DFT results

cubic copper (Fm-3m), Y solute | r2SCAN (remark: this method missed its lab check on differences between solutes) | activation energy for vacancy-mediated diffusion at equilibrium, referenced to the most stable site 1.29 eV